Formula & Space group & Method & Cell volume per atom [Å³/atom] \\
\hline
As2 Ga6 In1 Sb5 & R3m & PBE+D3 & 28.8 \\